First-principles data

Ni2Ru2Mo (I4mm), +4.5% shear strain between [001] and [110] by PET-OMat-S (machine-learned potential) (remark: without LO-TO splitting) => highest zone-center phonon frequency 250 cm⁻¹
Ti2YN3 (I4/mmm), on the lattice of YZr2N3 by DFT-r2SCAN (remark: without LO-TO splitting) => highest zone-center phonon frequency 527 cm⁻¹
Al2SSe2 (Imm2) by DFT-r2SCAN => transverse speed of sound in a polycrystal 2.581 km/s, elastic Debye temperature 293.5 K
PbSi5C6 (Pmm2) by DFT-PBEsol (remark: doubtful) => static dielectric constant 12.2
Ni2Gd2Si5Ge (Amm2) by DFT-PBEsol => density 6.734 g/cm³, mean distance to the nearest neighbour 2.408 Å, lattice constant a 5.828 Å, lattice constant b 5.828 Å, lattice constant c 9.364 Å, mean distance from the Ni site to its 5 nearest neighbours 2.265 Å
Zn4OTe3 (P-43m) by DFT-r2SCAN => volume 23.4 Å³ per atom
ZnCd2MgTe4 (R3m) by DFT-HSE06 => formation energy -0.70 eV per atom
Ga4Al2Sb3As3 (P-4m2) by GW (G0W0@r2SCAN) => theoretical band gap 1.08 eV